Simulation summary

1. *SiHF$_{3}$ → *SiHF$_{2}$ + *F over W(110): harmonic transition-state theory on RPBE//rev-vdW-DF2 (remark: it probably has a faster way to split; the saddle is mainly another motion than the bond's breaking; the reactant is unbound in this method, so this means little) log10(k$_{1}$/s⁻¹), forward step, T = 200 °C 5.1, log10(k$_{1}$/s⁻¹), forward step, T = 300 °C 6.3, log10(k$_{1}$/s⁻¹), forward step, T = 400 °C 7.1
2. near-interfacial V_O in a stack of nitrided SiO$_{2}$ on the polar basal planes of 4H-SiC, in amorphous SiO$_{2}$, 5.4 Å from interface 2 (nitrided SiO$_{2}$ on C-face 4H-SiC(000-1)), site bonded to 2 Si: TASK (remark: one site in one model; shallow levels aren't counted; a lower state of another sort isn't counted) q(E$_{F}$ = E$_{VBM}$), 4H-SiC 2 e, stable charge state for E$_{F}$ at the 4H-SiC conduction band minimum 0.00 e
3. gaseous ClOF⁺, doublet, cation of: fluorooxochlorine: ωB97X-D3(BJ) harmonic frequency 1 of 3 (lowest to highest) 416 cm^-1, harmonic frequency 2 of 3 (lowest to highest) 856 cm^-1, harmonic frequency 3 of 3 (lowest to highest) 1156 cm^-1
4. peroxide-type STH defect (q = +2) in a-InGaZnO$_{4}$ (3 K/ps quench), averaged over sites at the valence band maximum: HSE (remark: a learned potential made the glass; not checked against measurements, and a related check on crystals missed) trap depth E$_{c}$ − E$_{t}$ (2+/0) 1.64 eV, trap level E$_{t}$ − E$_{v}$ (2+/0) 0.96 eV
5. aqueous [MoO3(C6H4O2)]²⁻, trigonal bipyramidal, singlet, ligand bound by 2 phenolic O; ligand, in any protonation state: catecholate: B3LYP-D4/C-PCM with 12 explicit outer waters mean bond length from Mo to the ligand's phenolic O 2.115 Å, average Mo=O bond length 1.749 Å, number of solute–outer water hydrogen bonds with the solute as donor 0.00, number of solute–outer water hydrogen bonds with the solute as acceptor 7
6. near-interface H interstitial at coherently strained Al$_{0.25}$Ga$_{0.75}$N on GaN(0001), 0.1 Å into the Al0.25Ga0.75N from interface 2, the N face, (000-1), of GaN against Al0.25Ga0.75N, bonded to 1 Ga + 1 N at charge +1, bonded to 1 Al + 2 Ga at charge -1: r²SCAN (remark: one site in one model; one charge is only metastable; the same calculation in HSE06 missed its lab check) thermodynamic charge transition level ε(+1/0) referenced to the GaN valence band maximum 2.95 eV
7. amorphous Al$_{2}$O$_{3}$ with 7.2 OH per 100 Å² of surface, MoOCl4 adsorbed on a full inhibitor layer of acetylacetone (enol) (bound by Hacac + OH* → C5H7O2* + H2O; 3.6 per nm²), less one molecule per cell,, 1.11 nm² supercell: transition-state theory on optB88-vdW//r²SCAN+rVV10 (remark: not checked against measurements; a better pose may have been missed; one patch of a glass that a learned potential made; the slab has a lower form; with estimated vibrations) molecular desorption activation energy from the local Arrhenius slope at 400 °C 0.79 eV, log10 k$_{des}$ (k$_{des}$ in s⁻¹) for desorption of the intact molecule at 250 °C 9.0, log10 k$_{des}$ (k$_{des}$ in s⁻¹) for desorption of the intact molecule at 400 °C 10.7, log10 k$_{des}$ (k$_{des}$ in s⁻¹) for desorption of the intact molecule at 550 °C 11.7
8. amorphous In-Ga-Zn-O (In:Ga:Zn = 3:1:2), H atom (of a hydroxyl; nearest O at 0.967 and 2.26 Å; its O has Zn at 2.01 Å (which has 6 O), In at 2.18 Å (5 O), In at 2.36 Å (6 O)) at interstitial H (charge +1; as a hydroxyl; nearest metals Zn at 2.4 Å, In at 2.5 Å, Ga at 2.6 Å, Ga at 2.9 Å and In at 2.9 Å): HSE06 on r²SCAN geometries (remark: such values missed their lab check, which had only other elements; a learned potential made the glass; includes a lasting rearrangement of the glass) ²H QCC (C_Q) 0.300 MHz, η$_{Q}$ 0.05
9. gas-phase reaction Si(iBu)(NMe2)3 → Si(NMe2)3 + iBu: a collision-limit estimate on r²SCAN-D4//PBE0-D3(BJ) (remark: not checked against measurements) log10 of an upper bound on the high-pressure rate constant in s⁻¹ at 200 °C -15.0, log10 of an upper bound on the high-pressure rate constant in s⁻¹ at 300 °C -8.6, log10 of an upper bound on the high-pressure rate constant in s⁻¹ at 400 °C -4.1
10. gas-phase dissociation SiF3(hfac) → SiF3 + hfac, hfac: hexafluoroacetylacetonato: B2GP-PLYP-D3(BJ)//ωB97X-D3(BJ) (remark: not checked against measurements) dissociation energy at 0 K 4.76 eV
11. fluorinated monoclinic HfO2(-111), with 18.3 F per nm², Mo atom (bonded to 2 O and 2 Cl, and to F of the surface) of intact adsorbed MoO2Cl2, coverage 0.76 per nm²: r²SCAN+rVV10 (remark: the surface is metastable, as it has a lower form; a bond of the surface opens) smallest bond length d(Mo–O) 1.66 Å, d$_{max}$(Mo–O) 1.75 Å, smallest bond length d(Mo–Cl) 2.22 Å, d$_{max}$(Mo–Cl) 2.24 Å, d(Mo–F_surf) 2.34 Å, perpendicular height above the outermost heavy atom of the adsorbate-free substrate 1.3 Å
12. zincblende SiGe, $\mathrm{P_{Si}}$–$\mathrm{H_{i}}$ pair, an ordered alloy, charge +1, spin 1/2, about C3v symmetry, nucleus: Ge with 4 Si at 2.39 to 2.40 Å, 8.27 Å from the atom with the most spin, mean of 3 alike: PBEsol on HSE06 geometries (remark: this charge is never the stable one; the isotropic part lacks core polarization) ⁷³Ge Fermi contact hyperfine interaction -7.48 MHz, ⁷³Ge axial hyperfine parameter b (defined by A∥ = a + 2b) -0.25 MHz